First-principles data

Co2Ni (Cm), +1% uniaxial strain along [001] / EAM (force field) / volume 11.5 Å³/atom
W3Mo5N8 (Cm), +1% uniaxial strain along [001] / PET-OMat-S (machine-learned potential) / E_strained − E_unstrained -0.144 meV/atom / σ (uniaxial, tension positive) 6.710 GPa
MgZnSe2 (P3m1) / DFT (LDA) / heat of formation -0.93 eV per atom
MgB2H8 (P42nm, tetragonal), +1% biaxial strain in the (100) plane / MACE-MPA-0 (machine-learned potential) / E_strained − E_unstrained 0.257 meV/atom / mean in-plane stress σ∥ (positive = tensile) 0.467 GPa